Crystal, Symmetry, System, Method, Result
ordered SrZr0.5Ti0.5O3, #25, -, DFT (PBEsol), ΔH_f -3.31 eV per atom
CoAg2Cu, #25, at 12 GPa, EAM (force field), atomic volume 13.4 Å³ per atom
AgCu2In, #216, at 6 GPa, DFT (r2SCAN), computed band gap 0.00 eV
InB3N4, #215, -, PET-MAD-S 1.6 (machine-learned potential), bulk modulus 288 GPa